First-principles data

Formula	Space group	System	Theory	Remark	Result
CuCdGe2As4	I-4	+2.4% biaxial strain in the (001) plane, other dimensions held	DFT-HSE06	-	calculated band gap 0.00 eV
Fe3B2	P4/mbm, #127	-	PET-OMat-S (machine-learned potential)	-	shear modulus (VRH average) 115.2 GPa; VRH Young's modulus 294.1 GPa; elastic constant C11 356.2 GPa; elastic constant C12 141.4 GPa; elastic constant C13 175.6 GPa; elastic constant C33 285.1 GPa
Ni2ZrTi	C2/m	at 2.5 GPa	v2-sregTM	-	density of states N(E) averaged over approximately EF ± 0.2 eV 0.619 states/eV per atom
K2PdS2	Cmc21, #36	-	DFT-PBEsol	-	calculated band gap 1.12 eV
Ti2AuNiCu2In2	P-4m2, #115	-	DFT-r2SCAN	-	density of states N(E) averaged over approximately EF ± 0.2 eV 0.306 states/eV per atom; shear modulus (VRH average) 45.56 GPa; VRH Young's modulus 123.6 GPa; elastic constant C11 228.4 GPa; elastic constant C12 68.46 GPa; elastic constant C13 132.6 GPa
PdNi2	P-3m1, #164	+0.75% equibiaxial strain in (0001)	rMS-RPBEl	-	magnetic moment per atom 0.61 μB/atom
Pb6S2SeTe3	C2/m, #12	-	PET-OMat-S (machine-learned potential)	-	formation enthalpy -0.47 eV per atom
Sc4ZrAg5	P4/mmm, #123	-	PET-OMAD-S (machine-learned potential)	-	min. optical phonon freq. at Γ (imag. as negative) 50.48 cm-1
CrPTe3	C2/m	-	DFT-HSE06	-	largest on-site spin moment 3.363 μB
Pb3CdSeTe3	Cm, #8	+3% equibiaxial strain in (001), other strain components zero	DFT-PBEsol	-	hole eff. mass (directional harmonic avg.) 0.222 mₑ; strain energy per atom 18.45 meV/atom; average in-plane stress (tensile positive) 3.020 GPa
Sn3S5Se	P3m1	-	SevenNet-l3i5 (machine-learned potential)	doubtful: it includes the strain energy of another functional's geometry	formation enthalpy -0.13 eV per atom
ordered Ta0.25Nb0.75Co2Al	Pm-3m, #221	-	DFT-PBEsol	-	magnetic moment per atom 0.50 μB/atom
CuAl8	I4/mmm, #139	-	r2SCAN+D3(BJ)	-	cell volume per atom 15.1 Å³/atom
ScTaO4	P21, #4	[100]–[010] shear strain: +3%	DFT-r2SCAN	doubtful	hole eff. mass (directional harmonic avg.) 3.385 mₑ
Sc5RhZn4	P4/mmm	-	DFT-r2SCAN	-	formation enthalpy -0.55 eV per atom
NiSn4	P3121, #152	-	DFT-PBEsol	-	cell volume per atom 22.3 Å³/atom